* SrMo3B4O12 (No. 1): r²SCAN+U minimum boron–oxygen bond distance d_min 1.34 Å, minimum molybdenum–oxygen bond distance d_min 1.99 Å, minimum strontium–oxygen bond distance d_min 2.47 Å
* MgLa3N (No. 221): r²SCAN+rVV10 minimum lanthanum–nitrogen bond distance d_min 2.58 Å, minimum lanthanum–magnesium bond distance d_min 3.65 Å
* Pd3NiNa4O8 (No. 12): r²SCAN+U minimum palladium–oxygen bond distance d_min 2.02 Å, minimum nickel–oxygen bond distance d_min 2.06 Å, minimum sodium–oxygen bond distance d_min 2.17 Å
* Au2PtNi (No. 160): r2SCAN minimum nickel–platinum bond distance d_min 2.55 Å, minimum nickel–gold bond distance d_min 2.67 Å, nearest-neighbour Au–Au distance 2.81 Å
* U3Rb2Se8 (No. 12): r²SCAN+rVV10 minimum uranium–selenium bond distance d_min 2.72 Å, minimum rubidium–selenium bond distance d_min 3.37 Å
* C16H14BN6Tl (No. 4): r²SCAN+rVV10 minimum carbon–hydrogen bond distance d_min 1.08 Å, minimum boron–hydrogen bond distance d_min 1.21 Å, minimum carbon–nitrogen bond distance d_min 1.34 Å, nearest-neighbour N–N distance 1.34 Å, nearest-neighbour C–C distance 1.38 Å, minimum thallium–nitrogen bond distance d_min 2.64 Å
* Fe2CuBa2F14 (No. 2): r²SCAN+U minimum copper–fluorine bond distance d_min 1.74 Å, minimum iron–fluorine bond distance d_min 1.74 Å, minimum barium–fluorine bond distance d_min 2.53 Å
* FeCmO3 (No. 62): r²SCAN+U minimum iron–oxygen bond distance d_min 2.01 Å, closest curium–oxygen separation 2.32 Å
* TbSm2Rb3Te6 (No. 12): r²SCAN+rVV10 minimum terbium–tellurium bond distance d_min 3.11 Å, minimum samarium–tellurium bond distance d_min 3.15 Å, minimum rubidium–tellurium bond distance d_min 3.61 Å
* Al3ZnPt4Ca2 (No. 115): r2SCAN minimum platinum–aluminum bond distance d_min 2.47 Å, minimum platinum–zinc bond distance d_min 2.56 Å, minimum calcium–platinum bond distance d_min 3.14 Å
* MnTlLiI4 (No. 82): r²SCAN+U+rVV10 minimum lithium–iodine bond distance d_min 2.72 Å, minimum manganese–iodine bond distance d_min 2.76 Å, minimum thallium–iodine bond distance d_min 3.47 Å
* LaSb2O6 (No. 162): r2SCAN minimum antimony–oxygen bond distance d_min 2.06 Å, minimum lanthanum–oxygen bond distance d_min 2.49 Å